First-principles data

formula  space group  case  method  remark  result
Pt5InAs  P4/mmm  electrons  r²SCAN + spin-orbit coupling  The undoped crystal's own electrons and holes change the coefficient by 10 μV/K or more up to 10²¹ per cm³ at 300 K, up to 10²¹ at 600 K and up to 10²¹ at 900 K, and the second set's often at heavier doping and lower temperature too. Those values hang on the overlap, and on giving electrons and holes the same relaxation time. r2SCAN can close a real gap. HSE06 gives these bands no gap  Seebeck coefficient α for a doping density of 1e+18/cm³ at 600 K -5 μV/K; Seebeck coefficient α for a doping density of 1e+19/cm³ at 600 K -5 μV/K; Seebeck coefficient α for a doping density of 1e+20/cm³ at 600 K -6 μV/K; Seebeck coefficient α for a doping density of 1e+21/cm³ at 600 K -17 μV/K
In2Ga3As3S3  Pmm2  at 600 K  r²SCAN+rVV10  -  100 × F$_{cubic}$/F$_{harmonic}$ at classical thermal displacements 25; four-phonon scattering as a percentage of all scattering of heat-carrying phonons 38; percent of lattice heat conduction due to interband phonon tunneling 8